{"formula": "C on O's site with added H near the interface of amorphous Al2O3 on amorphous In3GaZn2O8", "case": "2.3 Å into the amorphous In3GaZn2O8 from interface 1", "xc": "HSE06", "remark": "one site in one model; a metastable level; the glass itself may hold the carrier; includes a wider rearrangement of the stack; its depth differs with its charge; this method missed its lab check", "E_t − E_v (+2/+1), a-In₃GaZn₂O₈ [eV]": 1.68}
{"formula": "C_O + H near the interface of amorphous HfO₂ on amorphous In₃GaZn₂O₈", "case": "in the amorphous In₃GaZn₂O₈, 2.5 Å away from interface 1", "xc": "HISS", "remark": "one site in one model; a metastable level in HSE06; the glass itself may hold the carrier; includes a wider rearrangement of the stack; the same calculation in HSE06 missed its lab check", "E_t − E_v (+2/+1), a-In₃GaZn₂O₈ [eV]": 3.10}